DFT results

Rb₂K₂ZnP₂ in R3̄m, rhombohedral by PET-OMat-S (machine-learned potential) → shear modulus (Hill average) 7.34 GPa, Young's modulus (Hill average) 18.93 GPa, elastic constant C11 26.16 GPa, elastic constant C12 9.90 GPa, elastic constant C13 6.30 GPa, elastic constant C33 38.79 GPa
ordered Mo₀.₅W₀.₅RuNi₂Si₅ in C2, monoclinic by MACE-MPA-0 (machine-learned potential) → shear modulus (Hill average) 46.83 GPa, Young's modulus (Hill average) 128.5 GPa, Poisson's ratio (Hill average) 0.372, longitudinal speed of sound in a polycrystal 6.002 km/s, transverse speed of sound in a polycrystal 2.708 km/s, elastic Debye temperature 373.6 K
Li₃AgSc₄Se₈ in P3̄m1, trigonal, on the lattice of Li3AgLu4Se8 by PET-OMAD-S (machine-learned potential) → shear modulus (Hill average) 23.54 GPa, Young's modulus (Hill average) 58.48 GPa, elastic constant C11 84.29 GPa, elastic constant C12 23.61 GPa, elastic constant C13 12.83 GPa, elastic constant C33 75.01 GPa
pseudocubic CdIn₂Se₄, on the lattice of MgIn2Se4 by r2SCAN → shear modulus (Hill average) 17.33 GPa, Young's modulus (Hill average) 45.12 GPa, elastic constant C11 53.31 GPa, elastic constant C12 36.84 GPa, elastic constant C13 29.05 GPa